First-principles data

CaTiF6 in C2/m, Y substituting for Ca, 1 in 4 by r²SCAN => a-axis length 10.09 Å, b lattice parameter 5.833 Å, c lattice constant 5.829 Å, doped-site bond distance d_avg, averaged over the 6 nearest neighbours 2.175 Å, ΔV/V (per-atom volumes) 0.256 %
ordered GaSe0.75S0.25 in Pmc2_1, No. 26, P on the Se site (P_Se) (site 3 of 3), substituted fraction x = 1/12 by PET-OMAD-S+D3(BJ) (machine-learned potential) => ΔE_sub 1.21 eV